Calculated properties

Within r2SCAN+rVV10, a short-circuited TiN(111)/Al0.67Sc0.33N(0001)/TiN(111) capacitor with a wurtzite film and Ti-terminated electrodes (8 cation planes thick, ordered alloy with zigzag chains of the rarer cation, rock-salt TiN strained to fit the film, abrupt single-domain model, polarized from bottom to top, with one N vacancy in the layer of cation plane 2 from the bottom, one per 55 Å², neutral cell, planes counted from the interface that the polarization points away from) (remark: not checked against measurements; the electrode is strained by up to 5.6%) is found to have a layer-averaged cation Bader charge (cation layer 7) of 2.22 e and a layer-averaged cation Bader charge (cation layer 8) of 1.73 e.